Compound & Case & Functional & Remark & Mean bond distance of the stretching bonds [Å] \\
\hline
low-cristobalite SiO2(101) (single-silanol coverage: 4.9 nm⁻²) & band of the Si-O stretch of O bonded to Hf and Si (mixed with the Hf-O stretch of O bonded to Hf and Si; motion of the slab's own bonds; one mode per cell) at the reacting site after the step O-Hf(C5H5)(OH)2* + H2O → O-Hf(OH)3* + CpH (earlier: HfCp(NMe2)3 binds at O-H and loses NMe2 as HNMe2, then H2O replaces the grafted group's NMe2 with OH, releasing HNMe2 (twice)), 1.6 nm² cell & GGA-PBEsol & the product may have lower forms & 1.615 \\